Calculated properties

- low-density a-InGaZnO4 (ρ = 5.53 g/cm³), In atom (neighbours O at 2.05, 2.09, 2.13, 2.16 and 2.26 Å; nearest metal Ga at 3.25 Å; 4.47 Å from the defect) at an O vacancy (charge +1; the missing O was bonded to 2 In and 1 Ga; nearest metals Ga at 1.9 Å, In at 1.9 Å, In at 2.5 Å, Zn at 3.2 Å and In at 3.5 Å): HSE06 on r2SCAN geometries (remark: a learned potential made the glass; this form is never the stable one in HSE06) net s spin on the atom (in its PAW sphere) 0.003 electrons, net p spin on the atom (in its PAW sphere) 0.003 electrons, net d spin on the atom (in its PAW sphere) 0.001 electrons